When a neutral Mn_S center in BaMnS2O8 in R-3 (36-atom simulation cell) is calculated with r2SCAN+rVV10, the net spin moment of the cell is 16 μB and the largest spin moment on one atom is 4.243 μB.

When a neutral V_Cs center (next to 2 Br and 4 Cl) in ordered CsCl0.75Br0.25 in I4/mmm (32-atom simulation cell) is calculated with DFT (PBEsol), the net spin moment of the cell is 1 μB and the largest spin moment on one atom is 0.181 μB.